When C on Si's site next to interstitial O in beta-Si3N4 [P63/m] (charge -2, C1 symmetry) is calculated with RPBE at r²SCAN's lattice (remark: further local modes may be missing), the O–C bond length at the defect is 1.232 Å.